Computed values

Q: What does r2SCAN+rVV10 give for bare anatase TiO₂(101) after bromine-for-oxygen substitution (5.2 O nm⁻² replaced, Br:O exchange ratio 2:1) (1.16 nm² slab cell) (remark: a rebuilt layer, which a real surface needn't reach)?
A: The average Bader charge before modification on lifted surface Ti bonded to 1 added Br is 2.29 e, the mean Bader charge of lifted surface Ti bonded to 1 Br from the added atoms, after modification is 2.23 e, the d_avg of uncleaved titanium–oxygen back bonds before the surface is modified (surface Ti subsequently raised and coordinated by 1 added Br) is 1.894 Å and the average post-modification Ti–O bond distance over the unbroken backbonds of lifted surface Ti coordinated to 1 added Br is 1.879 Å.

Task: estimate the r2SCAN result for nitrogen incorporated in place of oxygen in an amorphous In-Zn-O network (In-to-Zn ratio of 5 to 1) (at an O site with original In–O bond lengths of 2.06, 2.13 and 2.24 Å) (remark: a learned potential made the glass; not checked against measurements, and a related check on crystals missed; one site in one model; includes a lasting rearrangement of the glass; in a larger cell the conduction band may take its electrons).
Answer: charge-state transition level (+1/−1) referenced to the VBM 1.19 eV

Task: estimate the optB88-vdW//r2SCAN+rVV10 result for the reaction Hf(OtBu)4 → C16H35HfO4* + H* (by C-H scission; Hf(OtBu)4 = tetrakis(tert-butoxo)hafnium) at a full inhibitor layer of aniline (bound by aniline → C6H6N* + ½ H2; 5.4 per nm²), less one molecule per cell, on clean Cu(111) surface (in-plane cell area 1.48 nm²) (remark: not checked against measurements).
Answer: E_TS − E(separated reactants) 2.16 eV, surface reaction barrier starting from the adsorbed state 3.33 eV, transition-state energy difference between the inhibited and uninhibited surfaces (inhibited − uninhibited, each at its best site) 2.01 eV and E(adsorbed products) − E(separated reactants) 1.73 eV

Q: What does r2SCAN on HSE06 geometries give for the Mo_{Hf} defect in m-HfO₂ (charge -3, spin 1/2, about C1 symmetry, nucleus: O with 2 Hf at 1.95 to 1.99 Å and 1 Mo at 2.04 Å, 2.04 Å from the atom with the most spin) (remark: this charge is never the stable one; in a test radical the isotropic part was over 25% off the all-electron value)?
A: The isotropic hyperfine interaction with the oxygen-17 nucleus is -6.60 MHz and the b(¹⁷O) in A∥ = a + 2b is -8.09 MHz.